{"formula": "HfTaNb4B8", "sg": "C2/m", "xc": "SCAN", "remark": "doubtful: it includes the strain energy of another functional's geometry", "energy of mixing ΔE_mix (reference states: HfNb2B4 and TaNb2B4, both in space group Immm) [meV atom⁻¹]": -3.098}